First-principles data

Compound & Symmetry & System & Method & Remark & Result \\
\hline
ring fragment cyclo[CH2CH2CH2CHCH] adsorbed on the Al-terminated Ni2Al3(10-11) facet & - & - & rev-vdW-DF2 & - & shortest bond from adsorbate C to surface Al 2.03 Å; longest C-C bond length within the adsorbate 1.57 Å \\
bare GaN(10-10) surface & - & surface Ga atom (bonded to 3 N, and to N of the adsorbate; level with the adsorbate-free surface's top heavy atom; Ga-N 1.91 to 1.96 Å, Ga-adsorbate N 2.03 Å) beside the adsorbed product of the step NH3 → NH2* + H* (NH3 dissociates at a bond to H), coverage 1.01 per nm² & PBEsol ΔSCF on r2SCAN+rVV10 geometries & its lab check passed, but had no case like this; its calibration, in a metal, may not carry over; the product may have lower forms & core-level Ga 2p3/2 binding energy (from the vacuum level of the adsorbate-free surface, calibrated to one measured line) 1122.24 eV \\
non-crystalline In-Zn oxide of metal composition In:Zn = 1:2 & - & O atom (neighbours Zn at 1.94 Å (which has 4 O), Zn at 2.03 Å (5 O), In at 2.11 Å (5 O), Zn at 2.11 Å (3 O); 2.76 Å from the defect) at interstitial H (charge -1; as H on metal; nearest metals Zn at 1.6 Å, Zn at 1.9 Å, In at 2.2 Å, Zn at 3.0 Å and In at 3.4 Å) & HSE06 ΔSCF on r2SCAN geometries & not checked against measurements; a learned potential made the glass; usually not the lowest form at this charge; without the cell's charged background, about 0.2 eV higher per unit of positive charge & core-level O 1s binding-energy shift (relative to its element's mean in the defect-free film) 0.13 eV \\
ordered Hf0.5Zr0.5O2 & Pc & chromium substituting for hafnium, polar orthorhombic phase, Hf and Zr in alternate (001) planes, charge -2, spin 2, about C1 symmetry, nucleus: Zr with 7 O at 2.05 to 2.24 Å, 3.39 Å from the atom with the most spin & r2SCAN on HSE06 geometries & hardly checked against measurements for such a metal; the isotropic part is numerically unsure by about 3 MHz; the isotropic part lacks core polarization; in a test radical the isotropic part was over 25% off the all-electron value & isotropic ⁹¹Zr hyperfine coupling a -0.57 MHz \\
non-crystalline In-Ga oxide of metal composition In:Ga = 1:5 & - & Ga atom (neighbours O at 1.82, 1.82, 1.87 and 1.87 Å; nearest metal Ga at 2.88 Å; 3.35 Å from the defect) at interstitial H (charge +1; as a hydroxyl; nearest metals Ga at 2.5 Å, Ga at 2.6 Å, In at 2.7 Å, Ga at 3.2 Å and Ga at 3.4 Å) & LAK on r2SCAN geometries & such values missed their lab check; a learned potential made the glass; includes a lasting rearrangement of the glass & quadrupole coupling C_Q of ⁷¹Ga -20.4 MHz; field-gradient asymmetry η 0.72 \\
4H-SiC & P63mc & S on C's site next to interstitial F, 4H polytype, charge -1, on the C site with 4 Si at 1.88 to 1.90 Å & r2SCAN & such values missed their lab check & initial-state C 1s binding-energy shift from the perfect crystal (mean over 2 atoms 2.6 Å from the defect's centre, the lower in value of 2 sorts there) -0.46 eV; initial-state C 1s binding-energy shift from the perfect crystal (mean over 2 atoms 2.6 Å from the defect's centre, the higher in value of 2 sorts there) -0.18 eV; initial-state C 1s binding-energy shift from the perfect crystal (one atom 3.5 Å from the defect's centre) -0.53 eV; initial-state C 1s binding-energy shift from the perfect crystal (one atom 3.8 Å from the defect's centre) -0.37 eV; initial-state C 1s binding-energy shift from the perfect crystal (one atom 4.0 Å from the defect's centre) -0.47 eV; initial-state C 1s binding-energy shift from the perfect crystal (one atom 5.6 Å from the defect's centre) -0.45 eV \\
amorphous SiO2 with 4.1 OH per nm² & - & band of the Si-O stretch of OH bonded to Si (mixed with the motion of the slab's own bonds; one mode per cell) at the reacting site before the step O-H* + O-Hf(OMe)3* → (O)2Hf(OMe)2* + MeOH (earlier: Hf(OMe)4 monomer binds at O-H and loses OMe as MeOH), 1.5 nm² cell & PBEsol & one small patch, and a learned potential made the glass & mean length of the stretching bonds 1.623 Å \\
a single Co adatom on Mo(110) with Au in a quarter of its top layer & - & - & r2SCAN+rVV10 & functionals disagree on its spin; the added element's arrangement is assumed & distance to the nearest Mo atom (at its lowest site) 2.40 Å; height above the clean surface's outermost atom (at its lowest site) 1.36 Å; Bader charge (at its lowest site) -0.14 e; magnitude of its Hirshfeld spin moment (at its lowest site) 1.93 μB \\
first-order saddle point on the gas-phase ligand-exchange pathway from HfI4 + SiH2Cl2 to HfHI3 + SiHCl2I & - & singlet path & ωB97X-D3(BJ) & - & Hf-I distance (breaking bond) 2.86 Å; Hf-I Mayer bond order (breaking bond) 0.63; Si-H distance (breaking bond) 1.58 Å; Si-H Mayer bond order (breaking bond) 0.58; Hf-H distance (forming bond) 2.00 Å; Hf-H Mayer bond order (forming bond) 0.31 \\
gas-phase complex formed between Ga(CH3)3 and HN(CH3)2 before protolysis releases CH4 and leaves Ga(N(CH3)2)(CH3)2 & - & singlet & PW6B95-D3(BJ)//ωB97X-D3(BJ) & not checked against measurements & enthalpy at 298 K relative to the separated reactants -80.6 kJ/mol \\
amorphous HfO2 with 6.7 F per nm² & - & Cl atom (bonded to Si; one of 3 alike) of intact adsorbed SiCl4, coverage 0.84 per nm² & r2SCAN+rVV10 & one small patch, and a learned potential made the glass; the surface is metastable, as it has a lower form; at best metastable, as a reacted form is lower & bond length Cl-Si 2.01 Å; height above the adsorbate-free surface's top heavy atom 2.0 Å \\
β-Si3N4 & - & complex formed by hafnium substituting for silicon and carbon substituting for silicon, charge -3, spin 1/2, about C1 symmetry, nucleus: C with 2 N at 1.38 to 1.42 Å and 1 Si at 1.93 Å, part of the defect and with the most spin & r2SCAN on HSE06 geometries & - & net spin on the atom (in its Voronoi cell) 0.528 electrons \\
Si(100)-(2×1), with one H on each dimer atom & - & etch step (*Si)2SiBr2 + Br2(g) → (*Si)SiBr3 + *SiBr (Br2 breaking the Si-Si back bond; once the site has reacted with 1 HBr), 1.18 nm² cell & RPBE//r2SCAN+rVV10 & not checked against measurements & adsorption energy before reaction (negative if bound) 0.12 eV; reaction energy (from the separated reactants to the product) -0.20 eV; reaction energy (from the separated reactants to the product, at the best site found) -0.35 eV \\
gaseous Ir((CH3)3CNH)(cod) & - & cod: 1,5-cyclooctadiene & ωB97X-D3(BJ) & - & dipole moment 1.12 D \\
the reaction CH3CH2OH* → CH2CH2OH* + H* on Rh(111) precovered with 3.0 PF3 per nm² & - & 1.01 nm² cell & optB88-vdW//rev-vdW-DF2 & the same calculation in rev-vdW-DF2 missed its lab check on clean surfaces' barriers; any barrier to entering the layer is left out & energy of the transition state relative to the gas-phase reactant -0.24 eV \\
sapphire (Al2O3) & - & complex formed by nitrogen substituting for oxygen and magnesium substituting for aluminum, charge +3, spin 1/2, about C1 symmetry, nucleus: O with 1 N at 1.35 Å and 3 Al at 1.97 to 2.15 Å, 1.35 Å from the atom with the most spin & HSE06 & - & net p spin on the atom (in its PAW sphere) 0.071 electrons \\